DFT results

A Ca-on-Ga substitution neighboring an As-on-N substitution in α-GaN (charge +3, atom: As with 2 N at 1.89 to 2.18 Å, 1 Ga at 2.39 Å and 1 Ca at 2.62 Å, part of the defect) was studied in HSE06 ΔSCF on r2SCAN geometries (remark: such values missed their lab check), where its core-level As 3d binding-energy shift (relative to As on Ga's site at charge +2) equals -1.70 eV.

Within r2SCAN ΔSCF, an interstitial H atom neighboring a Be-on-B substitution in cubic BAs (charge 0, atom: As with 3 B at 2.05 to 2.06 Å and 1 Be at 2.10 Å, 2.1 Å from the defect) (remark: such values missed their lab check; one k-point can split like atoms by about 0.3 eV) is found to have a core-level As 3d binding-energy shift (relative to the perfect crystal) of -0.50 eV, an initial-state part of the As 3d shift (relative to the perfect crystal) of -0.55 eV and a final-state (screening) part of the As 3d shift (relative to the perfect crystal) of 0.05 eV.

Within HSE06 ΔSCF, an As atom (bonded to 1 Ga at 2.47 Å, 1 As at 2.50 Å and 1 In at 2.65 Å; 5.1 Å from the defect's centre; 0.9 Å into the In0.5Ga0.5As from the interface) at a regular As-As bond with added F (charge -1; 0.2 Å into the In0.5Ga0.5As from the interface) in a stack of Al2O3 film on the As-terminated In0.5Ga0.5As(001) substrate (remark: atoms' shifts narrowly missed their lab check; one small model of the interface; the alloy is an ordered stand-in; the passivant doesn't stay bonded at the defect) is found to have a core-level As 3d binding-energy shift (relative to the same atom without the defect) of -0.14 eV.

An O-on-As substitution neighboring a Ga antisite on the As site in zinc-blende GaAs (No. 216) (charge -1, atom: As with 4 Ga at 2.43 to 2.48 Å, 3.9 Å from the defect) was studied in HSE06 ΔSCF on r2SCAN geometries (remark: such values missed their lab check; one k-point can split like atoms by about 0.3 eV), where its core-level As 3d binding-energy shift (relative to the perfect crystal) equals -0.38 eV.